First-principles data

orthorhombic Ti$_2$Zr$_2$HfN$_5$ (Immm), (010) surface plane, 8.9 Å thick film
functional: HSE
calculated band gap: 0.00 eV

MgZrCo4 (F-43m), Al substituting for Mg, 1 in 4
functional: r²SCAN
remark: doubtful
net spin moment of the cell: 21.65 μB

Y3Pd2Mg (P4/mmm)
functional: GGA-PBEsol
volume: 22.8 Å³/atom

monoclinic Sn$_3$Au (C2), neutral tin vacancy (14-fold site), 32 atoms/cell
functional: r²SCAN
density of states within about 0.4 eV of the Fermi level: 0.403 states/eV per atom

monoclinic Ga$_4$SrO$_7$ (C2/c), gallium-site calcium (site 2 of 2), 1-in-8 replacement
functional: MS1
remark: doubtful: it includes the strain energy of another functional's geometry
substitution energy: 0.85 eV

monoclinic Cu$_4$Yb$_3$Si$_4$ (C2/m), silicon-site bismuth (6-fold site), 1-in-12 replacement
functional: GGA-PBEsol
remark: doubtful: two programs disagree under PBEsol
substitution energy: 0.58 eV

orthorhombic WSi$_3$O$_8$ (C222)
functional: rev-vdW-DF2
density of states within about 0.4 eV of the Fermi level: 0.474 states/eV per atom

MoWSe$_2$Te$_2$, nanosheet
functional: HSE
electron affinity: 3.66 eV

monoclinic Zn$_6$S$_5$Te (C2), (100) surface plane, 17.4 Å thick film
functional: LDA
electron affinity: 4.25 eV

TiMo2Ga2 (P4/mbm), (100) surface, 6.7 Å film
functional: r²SCAN
density of states within about 0.2 eV of the Fermi level: 0.814 states/eV per atom

rhombohedral GaZnAg$_2$Ca$_4$ (R$\bar{3}$m), (11$\bar{2}$0) surface plane, 12.8 Å thick film
functional: WC
work function: 2.32 eV

tetragonal SnAl$_6$ZnN$_8$ (P$\bar{4}$2m), aluminum-site lead (site 3 of 3), 1-in-12 replacement
functional: rVV10
calculated gap between filled and empty levels: 0.000 eV

tetragonal Al$_4$InP$_5$ (I$\bar{4}$m2), indium-site cadmium, 1-in-5 replacement
functional: r²SCAN
lattice constant a: 3.916 Å
lattice constant c: 28.02 Å
mean distance from the doped site to its 4 nearest neighbours: 2.532 Å
change in volume per atom: -0.069 %

AlScGe, (100) slab, ~8 Å thick, indexed on the ordered crystal's axes, outermost Al replaced by In
functional: SCAN+rVV10
work function: 3.33 eV

tetragonal GaAu$_4$La$_2$Si$_3$ (P$\bar{4}$m2)
functional: r²SCAN
lattice constant a: 4.379 Å
lattice constant c: 10.39 Å

tetragonal PbCs$_2$F$_2$Cl$_2$ (I4/mmm), (100) surface plane, 4.9 Å thick film
functional: MS-B86bl
ionization energy: 5.49 eV